Computed values

At the r2SCAN meta-GGA level, Mg3HgTe4 in I-42m shows a shear modulus of elasticity of 14 GPa and a Young modulus of 36 GPa.
According to r2SCAN meta-GGA, Fe2MnGe in Fm-3m has a shear modulus of elasticity of 62 GPa and a Young modulus of 162 GPa.